Calculated properties

At the DFT (PBE) level, Ru2P3 (P63/mmc, no. 194) shows a density of states within about 0.2 eV of the Fermi level of 0.679 states/eV per atom.

At the DFT (r2SCAN) level, a sheet of Bi2Se3 shows a calculated smallest direct gap of 1.530 eV.

At the HSE06@PBE level, Sr3Hf2SnO9 (P-3m1) (+1.6% biaxial strain in the (0001) plane) shows a calculated band gap of 5.8 eV.

According to DFT (PBE), Hf2Zr3CN4 (I4mm) (-1% uniaxial strain along [110]) has a density of states within about 0.2 eV of the Fermi level of 0.305 states/eV per atom, an energy relative to the unstrained cell of 1.949 meV/atom and a uniaxial stress, positive in tension of -5.296 GPa.